Calculated properties

According to r²SCAN, an In atom (neighbours O at 2.11, 2.14, 2.16, 2.20 and 2.27 Å; nearest metal In at 3.22 Å; 4.95 Å from the defect) at an O vacancy (charge +1; the missing O was bonded to 1 In, 1 Ga and 2 Zn; nearest metals Ga at 1.9 Å, Zn at 2.2 Å, Zn at 2.3 Å, In at 2.4 Å and Zn at 3.3 Å) in amorphous InGaZnO4 (remark: a learned potential made the glass; it may ionize in a larger cell; this form is never the stable one in HSE06) has a site-projected s spin magnetisation (PAW sphere) of 0.007 electrons, a p component of the local spin magnetization in the PAW sphere of 0.002 electrons and a l = 2 spin population in the atom's PAW augmentation sphere of 0.000 electrons.